O interstitial in 2:1:1 (In:Ga:Zn) amorphous In-Ga-Zn oxide, at a site where it rests at charge 0 as a peroxide ion, with O bonded to Ga at 1.87 Å, In at 2.22 Å, and O bonded to Zn at 2.12 Å, In at 2.13 Å, In at 2.50 Å; HISS (remark: a learned potential made the glass; not checked against measurements, and a related check on crystals missed; a single hole may be bound too weakly; one site in one model; includes a lasting rearrangement of the glass); effective electron correlation energy (U): -0.65 eV
underdense amorphous InGaZnO4 of density 5.53 g/cm³, O atom (bonded to 1 In, 1 Ga and 2 Zn at 1.91 to 2.15 Å), undefected host, quenched structure no. 5; r2SCAN with semicore states (remark: such values missed their lab check; a learned potential made the glass); ¹⁷O quadrupole coupling C_Q (eQV_zz/h): 2.06 MHz
NH2/NH-terminated a-Si3N4 (4.3 NH2 nm⁻², 4.3 NH nm⁻²), Cl atom (bonded to Si; Cl-Si 2.20 Å; one of 2 alike) of intact adsorbed Si2Cl6, coverage 0.86 × 10¹⁴ cm⁻²; r2SCAN+rVV10 (remark: one small patch, and a learned potential made the glass; the surface is metastable, as it has a lower form); z coordinate relative to the highest non-hydrogen atom of the slab without adsorbate: 1.8 Å
the gas-phase ligand exchange TaF5 + Al(N(CH3)2)3 → Ta(N(CH3)2)F4 + Al(N(CH3)2)2F; collision theory for hard spheres 5 Å across (remark: not checked against measurements; no saddle was found, and the real rate may be far lower; the pair may be trapped as a complex); log10 rate constant (upper bound, cm3 molecule-1 s-1, 100 °C, high-P limit): -9.7; log10 rate constant (upper bound, cm3 molecule-1 s-1, 200 °C, high-P limit): -9.6; log10 rate constant (upper bound, cm3 molecule-1 s-1, 300 °C, high-P limit): -9.6; log10 rate constant (upper bound, cm3 molecule-1 s-1, 400 °C, high-P limit): -9.5
Mo(NH3)Cl adsorbed on the Mo/N-terminated (001) surface of β-Mo2N; rev-vdW-DF2; nearest-neighbour distance from adsorbate Mo to surface Mo: 2.48 Å; nearest-neighbour Cl_ads–Mo_surf distance: 2.52 Å; Mo–Cl bond length in the adsorbate: 2.51 Å; Mo–N bond length in the adsorbate: 2.25 Å; N–H bond length in the adsorbate: 1.02 Å
formation of the Cl⁺ fragment ion from gaseous NbCl3⁺ by neutral loss of NbCl2; ωB97M-V//ωB97X-D3(BJ) (remark: not checked against measurements); dissociation energy at 0 K: 9.20 eV
gas-phase dissociative ionization e⁻ + SnH2(NHMe2) → SnH2⁺ (as loosely held pieces) + HNMe2 + 2 e⁻; r2SCAN-D4//ωB97X-D3(BJ) (remark: not checked against measurements); thermochemical threshold at 0 K: 8.93 eV
the gas-phase dissociative ionization e⁻ + InMeCl2 → InMeCl⁺ + Cl + 2 e⁻; ωB97M-V//ωB97X-D3(BJ) (remark: not checked against measurements); thermochemical threshold at 0 K: 10.89 eV
monolayer PtS2 on a polar monolayer of α-In2Se3-type Ga2S3, 1×1 on 1×1 cells, the polar layer strained to fit, the polar layer's dipole towards PtS2, which lies on its fourfold side; rev-vdW-DF2 (remark: not checked against measurements); valence band offset (PtS2 VBM minus polar-layer VBM): -0.750 eV; vacuum-aligned VBM of PtS2 (vacuum taken below the polar layer): -7.576 eV; E_C of PtS2 relative to E_vac on the polar-layer side of the stack: -5.992 eV
monoclinic hafnium(IV) oxide, lanthanum–vacancy defect pair (LaHf–VO), charge -2, spin 1/2, on the O site with 3 Hf at a mean 2.08 Å, about C1 symmetry, nucleus: Hf with 7 O at 2.10 to 2.24 Å, 3.27 Å from the atom with the most spin; HSE; local spin population from Voronoi analysis: 0.123 electrons; site-projected net spin of s character (PAW sphere): 0.001 electrons; site-projected net spin of p character (PAW sphere): 0.002 electrons; d contribution to the site's PAW-sphere spin magnetisation: 0.099 electrons
initially bare α-Al2O3(0001), after adsorbing 5.1 HF per nm², 1.37 nm² cell; r2SCAN+rVV10 (remark: a rebuilt layer, which a real surface needn't reach; from a provisional projection); ⟨ICOHP⟩ of intact O–Al back bonds, before modification, surface O sites taking up 1 added H: -5.69 eV; average O-Al back-bond ICOHP after surface modification (unbroken bonds, surface O with 1 added H): -4.28 eV
the reaction CH3CNCH* → CH2CNCH* + H* on Ir(111); harmonic transition-state theory on rev-vdW-DF2 (remark: this method missed its lab check on barriers); base-10 logarithm of the forward reaction rate constant in s⁻¹ at 200 °C: 7.7; base-10 logarithm of the forward reaction rate constant in s⁻¹ at 300 °C: 8.6; base-10 logarithm of the forward reaction rate constant in s⁻¹ at 400 °C: 9.2; 300 °C reverse rate constant per site at unit coverages, log10(k/s⁻¹): 7.4